DFT results

formula  symmetry  case  theory  remark  result
ordered Hf₀.₂₅Ti₀.₂₅Zr₀.₅O₂  No. 42  point defect Y_{Zr}, substitution level 1/4  PBE  -  total spin magnetic moment of the cell 0.993 μB; largest atomic spin magnetic moment 0.094 μB
ordered Si₁.₅Ge₁.₅N₄  No. 6  point defect Al_{Ge} (site 3 of 3), 8.33% Al doping  PBEsol  doubtful: the moment doesn't fit the electron count, so bands are partly filled on this k-mesh  total spin magnetic moment of the cell 0.667 μB; largest atomic spin magnetic moment 0.064 μB
zinc-blende BSb  -  point defect v_{Sb}×, simulation box of 32 atoms  PBEsol  -  total spin magnetic moment of the cell 0.993 μB; largest atomic spin magnetic moment 0.094 μB
Si₄N₄SeO  No. 8  point defect Nᵢ×, simulation box of 30 atoms  PBEsol  -  total spin magnetic moment of the cell 1 μB
K5CuSb2  R-3m  Pb substituting for Cu, under +1.2% of biaxial strain in the (0001) plane (on the ordered crystal's own axes), 14.3% Pb  PBE  -  total spin magnetic moment of the cell 1 μB; largest atomic spin magnetic moment 0.517 μB
GaBP₂  No. 160  point defect Cuᵢ×, +1.6% biaxial strain in the (0001) plane (cubic {111}), 28-atom supercell  PBE  doubtful: the moment doesn't fit the electron count, so bands are partly filled on this k-mesh  total spin magnetic moment of the cell 0.566 μB; largest atomic spin magnetic moment 0.042 μB
ordered GaP₀.₇₅As₀.₂₅  No. 166  point defect Si_{As}, substitution level 1/4  r²SCAN  doubtful  total spin magnetic moment of the cell 0.487 μB; largest atomic spin magnetic moment 0.057 μB
MoSeTe  No. 51  point defect Bi_{Mo} (next to 2 Se and 4 Te), substitution level 1/8  optB88-vdW  doubtful: the moment doesn't fit the electron count, so bands are partly filled on this k-mesh  total spin magnetic moment of the cell 0.523 μB; largest atomic spin magnetic moment 0.066 μB
Al4P2AsSb  Pm  Si substituting for P (site 2 of 2), 12.5% Si  PBE  doubtful  total spin magnetic moment of the cell 0.005 μB; largest atomic spin magnetic moment 0.001 μB
MoPO5  P4/n  neutral P-on-Mo antisite, 28-atom cell  PBEsol  -  total spin magnetic moment of the cell 3 μB; largest atomic spin magnetic moment 0.830 μB
zinc-blende AlP  -  point defect Hg_{Al}, substitution level 1/27  LDA  doubtful  total spin magnetic moment of the cell 0.003 μB; largest atomic spin magnetic moment 0.000 μB
HfSnSe₄  No. 164  point defect Cl_{Se} (next to 3 Hf), substitution level 1/16  TPSS  doubtful  total spin magnetic moment of the cell 0.333 μB; largest atomic spin magnetic moment 0.056 μB
Mg3SSeTe  P3m1  neutral Mg vacancy (next to 1 Se and 3 Te), 54-atom cell  WC  doubtful  total spin magnetic moment of the cell 0.500 μB; largest atomic spin magnetic moment 0.121 μB
ScAlO₃  No. 155  point defect Ge_{Al}, substitution level 1/8  PBEsol  -  total spin magnetic moment of the cell 0.987 μB; largest atomic spin magnetic moment 0.196 μB
InSb  No. 156  point defect v_{In}×, simulation box of 36 atoms  PBE  doubtful: the moment doesn't fit the electron count, so bands are partly filled on this k-mesh  total spin magnetic moment of the cell 0.835 μB; largest atomic spin magnetic moment 0.043 μB
In8O11N  P1  close pair  r2SCAN+rVV10  -  total spin magnetic moment of the cell 2 μB; largest atomic spin magnetic moment 0.742 μB
ordered GeSn₁.₅Si₀.₅N₄  No. 6  point defect C_{N} (site 3 of 8), 12.5% C doping  r²SCAN  -  total spin magnetic moment of the cell 1 μB; largest atomic spin magnetic moment 0.413 μB
AlN  No. 216  point defect v_{N}×, simulation box of 54 atoms  optB88-vdW  -  total spin magnetic moment of the cell 0.997 μB; largest atomic spin magnetic moment 0.029 μB
hexagonal BaTiO3  P63/mmc  neutral Ti vacancy (site 2 of 2), 30-atom cell  LDA+U  doubtful  total spin magnetic moment of the cell 4 μB; largest atomic spin magnetic moment 0.361 μB
ordered Mg₂Si₀.₅Ge₀.₅  No. 166  point defect v_{Si}×, +1.6% biaxial strain in the (0001) plane (cubic {111}), 24-atom supercell  HSE06  doubtful  total spin magnetic moment of the cell 0.250 μB; largest atomic spin magnetic moment 0.004 μB
InTiF₄  No. 215  point defect Hg_{In}, substitution level 1/4  PBEsol  -  total spin magnetic moment of the cell 3 μB; largest atomic spin magnetic moment 0.658 μB
ordered InSe₀.₇₅S₀.₂₅  No. 156  point defect Cl_{S}, substitution level 1/4  LDA  doubtful: the moment doesn't fit the electron count, so bands are partly filled on this k-mesh  total spin magnetic moment of the cell 0.519 μB; largest atomic spin magnetic moment 0.077 μB
TiSi₂O₆  No. 21  point defect Ta_{Ti}, substitution level 1/4  PBEsol  -  total spin magnetic moment of the cell 1 μB
ordered W₀.₅Mo₀.₅O₃  No. 99  point defect N_{O} (next to 1 W), 8.33% N doping  PBEsol  -  total spin magnetic moment of the cell 1 μB; largest atomic spin magnetic moment 0.387 μB